DFT results

compound  case  functional  shortest N–Zn distance around N (×4) [Å]  force constant k of the N–Zn stretch (4 nearest Zn atoms) [eV/Å²]
ZnO  N-for-O substitution, charge -1  DFT (r2SCAN)  1.91  10.8